Computed values

Task: estimate the DFT-r2SCAN result for Ca<sub>2</sub>IrGa<sub>7</sub> intermetallic (space group P-4m2).
Answer: avg. Bader charge (Ca) 1.39 e, avg. Bader charge (Ir) -1.29 e and avg. Bader charge (Ga) -0.21 e

Q: What does DFT-r2SCAN give for Hf<sub>2</sub>ZrNiPd<sub>3</sub>As<sub>4</sub> (space group Pm)?
A: The avg. Bader charge (Hf) is 1.74 e, the avg. Bader charge (Zr) is 1.63 e, the avg. Bader charge (Ni) is -0.09 e, the avg. Bader charge (Pd) is -0.52 e and the avg. Bader charge (As) is -0.87 e.

Task: estimate the r²SCAN+U+rVV10 result for C<sub>2</sub>H<sub>7</sub>FeO<sub>8</sub>P (space group P2<sub>1</sub>/c).
Answer: avg. Bader charge (Fe) 1.56 e, avg. Bader charge (H) 0.57 e, avg. Bader charge (C) 0.82 e, avg. Bader charge (P) 3.64 e and avg. Bader charge (O) -1.36 e

Task: estimate the r²SCAN+rVV10 result for Tl2USnTe4 (space group P2/m).
Answer: avg. Bader charge (Tl) 0.47 e, avg. Bader charge (U) 1.74 e, avg. Bader charge (Sn) 0.74 e and avg. Bader charge (Te) -0.85 e

Task: estimate the DFT-r2SCAN result for potassium lithium sulfide (KLiS) (space group P4/nmm).
Answer: avg. Bader charge (K) 0.78 e, avg. Bader charge (Li) 0.88 e and avg. Bader charge (S) -1.66 e

Q: What does DFT-r2SCAN give for HfGeAs (space group P4/nmm)?
A: The avg. Bader charge (Hf) is 1.69 e, the avg. Bader charge (Ge) is -0.57 e and the avg. Bader charge (As) is -1.11 e.

Q: What does DFT-r2SCAN give for yttrium gold silicide (Y<sub>3</sub>Au<sub>4</sub>Si<sub>2</sub>) (space group C2/m)?
A: The avg. Bader charge (Y) is 1.84 e, the avg. Bader charge (Au) is -1.28 e and the avg. Bader charge (Si) is -0.20 e.

Q: What does DFT-r2SCAN give for Mg2Pd2In (space group P4/mbm)?
A: The avg. Bader charge (Mg) is 1.58 e, the avg. Bader charge (Pd) is -1.59 e and the avg. Bader charge (In) is 0.02 e.